{"formula": "zinc-blende GeSi", "sg": "F-43m", "case": "Ta on Si's site, ordered model, charge +1, Ta relaxed off the site, like an interstitial beside a vacancy", "xc": "HSE06", "remark": "from a small supercell, whose images affect the defect strongly", "distance from Ta to Ge (the 7th nearest Ge among the neighbors of Ta and of its starting site) [Å]": 4.39, "stretching force constant between Ta and Ge (the 7th nearest Ge among the neighbors of Ta and of its starting site) [eV/Å²]": 0.3}